Computed values

When LaMgPt2Ga2 (No. 164) is calculated with r²SCAN, the unscreened plasma energy of free electrons is 5.13 eV, the least unscreened plasma energy over polarisations is 3.03 eV, the lowest plasmon is 13.75 eV, the plasmonic quality −ε1/ε2 at 633 nm is 0.39, the sunlight absorbed by an opaque piece is 39 % and the daylight through a 10 nm film is 40 %.
We ran r²SCAN on LaRhIrAl5 (Imm2) and found that its plasma frequency is 4.73 eV, its rms Fermi velocity is 6.15 ×10⁵ m/s, its resistivity times mean free path is 14.3 ×10⁻¹⁶ Ω m², its lowest plasma frequency is 3.62 eV, its highest plasma frequency is 5.43 eV and its resistivity times mean free path along best axis is 10.8 ×10⁻¹⁶ Ω m².
We ran r²SCAN on Sr2Pt3AuSb4 (No. 115) and found that its unscreened plasma energy of free electrons is 4.14 eV, its least unscreened plasma energy over polarisations is 3.28 eV, its lowest plasmon is 13.58 eV, its plasmonic quality −ε1/ε2 at 633 nm is 0.20, its sunlight absorbed by an opaque piece is 43 % and its daylight through a 10 nm film is 37 %.
We ran r²SCAN+rVV10 on Ba2Si2Te5 (No. 33) and found that its volume is 33.7 Å³ per atom.
We ran r²SCAN on HfZrIr4Zn2 (No. 123) and found that its reflectance (450 nm) is 42 %, its reflectance (550 nm) is 51 %, its reflectance (633 nm) is 64 % and its reflectance (650 nm) is 64 %.
We ran HSE on AmBr3 (Cmcm) and found that its theoretical band gap is 1.75 eV.
We ran r²SCAN on Zn2SiO4-IV and found that its mean Bader basin volume (Zn) is 10.5 Å³, its mean Bader basin volume (Si) is 2.8 Å³ and its mean Bader basin volume (O) is 14.2 Å³.
When Sr2Ag3Sn6 (No. 189) is calculated with r²SCAN, the plasma frequency is 3.34 eV, the rms Fermi velocity is 5.84 ×10⁵ m/s, the resistivity times mean free path is 27.5 ×10⁻¹⁶ Ω m², the lowest plasma frequency is 2.91 eV, the highest plasma frequency is 4.06 eV and the resistivity times mean free path along best axis is 18.4 ×10⁻¹⁶ Ω m².